LAK on r²SCAN geometries gives Sn-doped GaN (P63mc, 2.78% of N sites substituted, 1.2×10²¹ cm⁻³) (periodic array of neutral dopants, at the undoped r2SCAN lattice, no spin-orbit coupling) (remark: not checked against measurements) a calculated mean energy of the third-lowest minority-spin impurity band in the gap (above the valence band edge) of 2.17 eV, a calculated bottom of the third-lowest minority-spin impurity band in the gap (above the valence band edge) of 2.04 eV, a calculated top of the third-lowest minority-spin impurity band in the gap (above the valence band edge) of 2.37 eV, a filling of the third-lowest minority-spin impurity band in the gap of 14 %, a share on Sn of the third-lowest minority-spin impurity band in the gap of 35 % and a share on Sn's neighbors of the third-lowest minority-spin impurity band in the gap of 24 %.
transition-state theory on rev-vdW-DF2//r²SCAN+rVV10 gives the reaction O-GaMe2* + iPrOH → O-GaMe(OiPr)* + CH4 (co-reactant's ligand exchange; following O-H* + GaMe3 → O-GaMe2* + CH4; the grafted Ga is bonded to one O and one OH of the surface) on α-cristobalite SiO2(101) with 4.9 single silanols per nm² (1.63 nm² cell) (remark: r2SCAN+rVV10 missed its lab check on barriers) a log10 of the rate constant of crossing the barrier in s⁻¹ (from the adsorbed state, 100 °C) of 0.3, a log10 of the rate constant of crossing the barrier in s⁻¹ (from the adsorbed state, 200 °C) of 3.0, a log10 of the rate constant of crossing the barrier in s⁻¹ (from the adsorbed state, 300 °C) of 4.7 and a log10 of the rate constant of crossing the barrier in s⁻¹ (from the adsorbed state, 400 °C) of 6.0.
r²SCAN ΔSCF predicts that the metal atom (of those within 4 Å) whose 1s level changes most at an O vacancy (charge +2) in amorphous InGaZnO4 of low density (5.24 g/cm³) (remark: not checked against measurements; a learned potential made the glass; some sites include a lasting rearrangement of the glass) has a scatter (1σ) of the core-level Ga 2p binding-energy shift (over 8 sites where that is Ga) of 0.70 eV.
HSE predicts that aluminum-site manganese in Al8SbAs7 in No. 216 (an ordered alloy, on the 16e site with 3 As + 1 Sb neighbours at a mean 2.49 Å) (remark: a further charge may be stable; this method missed its lab check) has a highest stable charge of 0.00 e and a lowest stable charge of -1 e.
HSE06 + one-dimensional multiphonon theory gives zirconium-site iridium in baddeleyite (ZrO2) (net spin 1 μB at charge 0 and 0 μB at charge -1) (remark: the host also self-traps holes; from an extrapolated curve; other routes probably dominate; such values missed their lab check badly, and real capture can be far faster) a direct multiphonon capture cross-section at 300 K (hole capture at charge -1) of 4.6e-23 cm², a direct multiphonon capture cross-section at 150 K (hole capture at charge -1) of 1.6e-23 cm², a direct multiphonon capture cross-section at 450 K (hole capture at charge -1) of 2.9e-22 cm², a direct multiphonon capture coefficient at 300 K (hole capture at charge -1) of 3e-16 cm³/s and an activation energy of the capture cross-section near 300 K (hole capture at charge -1) of 0.09 eV.
HISS predicts that substitutional Cl at the O site in a-InGaZnO with In:Ga:Zn = 10:1:1 (at an O site originally bonded to In at 2.01 Å, In at 2.12 Å, In at 2.14 Å) (remark: a learned potential made the glass; not checked against measurements; one site in one model; includes a lasting rearrangement of the glass) has a Fermi level, counted upwards from the conduction band minimum, at which the ion takes two electrons and parts into a neutral O vacancy and a distant ion (charge +1) of 0.19 eV.
HSEsol predicts that zinc-site copper adjacent to zinc-site gallium in ZnO (in its lowest form at each charge) (remark: not checked against measurements) has a lowest principal value of the elastic dipole (positive if it expands the crystal) (charge +1, Fermi level at the valence band top) of -1.5 eV, a middle principal value of the elastic dipole (positive if it expands the crystal) (charge +1, Fermi level at the valence band top) of 1.1 eV and a highest principal value of the elastic dipole (positive if it expands the crystal) (charge +1, Fermi level at the valence band top) of 2.8 eV.
ωB97X-D3(BJ) predicts that the addition CrO2Cl2(g) + NH3(g) → Cr(NH2O)(OH)Cl2(g) has a reaction entropy at 298 K and 1 bar of -129.1 J/(mol K) and a zero-point contribution to the reaction enthalpy of 11.5 kJ/mol.
HSE gives hafnium-site lanthanum adjacent to hafnium-site lanthanum in polar orthorhombic HfO2 in No. 29 (charge -1, spin 1/2, about C1 symmetry, nucleus: Hf with 7 O at 2.03 to 2.23 Å, 2.23 Å from the atom with the most spin) (remark: this charge is never the stable one; the defect's images may have set the spin's place; the electron may be partly the host's own) a net spin on the atom (in its Voronoi cell) of -0.004 electrons and a net d spin on the atom (in its PAW sphere) of -0.004 electrons.
r²SCAN ΔSCF on r²SCAN+rVV10 geometries predicts that an O atom (in ClMoO2; bonded to Mo, and to 2 Mo of the surface) of the adsorbed product of the step MoO2Cl2 → MoO2Cl* + Cl* on Mo(110) with one threefold-site O atom per two top-layer Mo atoms (2×1 periodicity) (coverage 0.89 per nm²) (remark: its lab check passed, but had no case like this; the product may have lower forms) has a core-level O 1s binding energy (from the Fermi level, calibrated to one measured line) of 530.44 eV.
r²SCAN gives rhodium in an interstitial position in Ta4N3 in No. 139 (vacancy-ordered rock-salt structure) (remark: not checked against measurements; the ideal crystal is unstable in this method) a solution energy (against bulk Rh) of 4.66 eV.
rev-vdW-DF2 gives solid Sm(C2H12B2N)3(thf) (C2H12B2N has SMILES [BH3-][N+]([BH3-])(C)C) (molecular crystal, space group Pca21, 8 formula units per primitive cell) (remark: this method missed its lab check on differences between like compounds; this functional's sublimation energies depend on the pseudopotentials) a static sublimation energy (no vibrations) of 142.1 kJ/mol, a sublimation enthalpy at 298 K (estimated as the static energy minus 2RT) of 137.2 kJ/mol, an energy to separate the crystal into unrelaxed molecules of 148.4 kJ/mol and an energy change of a free molecule on relaxing from its shape in the crystal of -6.2 kJ/mol.